DFT results

formula; space group; case; method; remark; result
hexagonal antiperovskite NaBa3N; -; neutral missing N atom, pure-element reservoirs, 30-atom supercell; DFT-PBEsol; doubtful: two programs disagree under PBEsol; formation energy 2.37 eV
Y6Al2C; Fm-3m; (111) surface, 16.6 Å film; HISS; -; density of electronic states g(E) within roughly 0.2 eV on either side of the Fermi level 0.549 states/eV per atom
HfPd2In; P4/mmm; (110) surface, 9.5 Å film; r2SCAN+SOC; doubtful: it includes the strain energy of another functional's geometry; specific surface energy 1.18 J/m2
aragonite CaCO3; Pnma; -; DFT (LDA); -; calculated E_g^dir 4.111 eV
Ga2NAs; Pm; neutral missing As atom (site 3 of 3), pure-element reservoirs, 24-atom supercell; BEEF-vdW; doubtful: it includes the strain energy of another functional's geometry; formation energy 0.86 eV
Ti5Ir3; P6_3/mcm; neutral H interstitial, pure-element reservoirs, 32-atom supercell; MACE-MPA-0 (machine-learned potential); -; formation energy -0.75 eV
Cd6SSe4Te; C2; (100) surface, 19.4 Å film; DFT (LDA); doubtful: it includes the strain energy of another functional's geometry; specific surface energy 0.41 J/m2
BaCa3Sb2O; I4mm; -; DFT-PBEsol; doubtful: two programs disagree under PBEsol; static dielectric constant ε_0 19.5
Sn3Se2S4; P-1; 2D sheet, 2-layer slab; DFT (LDA); doubtful; direction-averaged hole mass m_h (harmonic mean) 0.457 m_0
ordered Hf2Sn0.5Ge0.5; P4/mcc; -; optPBE-vdW; doubtful: it includes the strain energy of another functional's geometry; formation energy from the elements -0.42 eV per atom
Hf5Te4; I4/m; Re at the Hf position (12-fold site), 1-in-15 replacement; DFT-r2SCAN; -; energy of substitution 0.95 eV
Bi2OS2; Cmc2_1; -; AM05; doubtful: it includes the strain energy of another functional's geometry; formation energy from the elements -0.60 eV per atom
MgMn5Se6; P-62m; -; DFT-r2SCAN; -; magnetic moment 2.08 Bohr magnetons per atom
ordered CaMg1.5Zn0.5; R-3m; Au at the Zn position, 1-in-4 replacement; DFT-HSE06; -; density of electronic states g(E) within roughly 0.4 eV on either side of the Fermi level 0.535 states/eV per atom
Sc4CoCu3; P4/mmm; (110)-oriented surface, 8.9 Å slab; DFT-HSE06; -; calculated bandgap energy 0.00 eV
GaAl6N3P4; R3m; neutral missing N atom (next to 3 Al and 1 Ga), pure-element reservoirs, 42-atom supercell; mBEEF; doubtful: it includes the strain energy of another functional's geometry; formation energy 3.31 eV